Calculated properties

crystal	symmetry	case	method	EA [eV]	observed
zincblende GaAs (1 1 0) surface	F-43m, no. 216	d_slab = 16.3 Å	PBEsol	4.11	electron affinity = 4.07 eV (single crystal, (110) face, photoelectric threshold minus gap)